According to r²SCAN+rVV10, HfZrC₂ [P4/mmm] has a bulk modulus of 242 GPa.